Simulation summary

Crystal  Symmetry  Case  Theory  Result
NaSr3SiS3  Pban  -  DFT-r2SCAN  V/N 26.7 Å³/atom
Co3Nb2Rh3 (100)  #229  -  DFT-r2SCAN  surface energy σ 2.56 J m-2
CdMg3Se4  #215  neutral vacancy on the magnesium sublattice, magnesium-rich environment  r²SCAN+rVV10  E_form 5.70 eV
HfNb3Se2  #12  -  r²SCAN+rVV10  shear modulus μ 51 GPa; E-modulus 129 GPa